Simulation summary

When an O atom (bonded to 2 Ga and 1 Zn at 1.87 to 1.96 Å) in amorphous oxide of Ga and Zn in the atomic ratio 5:1 (defect-free, melt-quenched sample 8) is calculated with HSE06 on r2SCAN geometries (remark: such values missed their lab check; a learned potential made the glass), the quadrupole coupling C_Q of ¹⁷O is 6.12 MHz.